Calculated properties

| Compound | System | Theory | Shortest adsorbate-to-substrate C–Rh bond distance [Å] | Longest C-C bond length in the adsorbate [Å] | C–H bond length in the adsorbate [Å] |
|---|---|---|---|---|---|
| I-precovered Rh(111) (3.0 I per nm²) with adsorbed CHCHC | lateral cell area: 1.01 nm² | rev-vdW-DF2 | 1.94 | 1.44 | 1.10 |